TaW$_2$Mo(010) (Imm2, No. 44), 9.0 Å thick film by optB86b-vdW (remark: doubtful: it includes the strain energy of another functional's geometry) -> surface energy 3.34 J/m2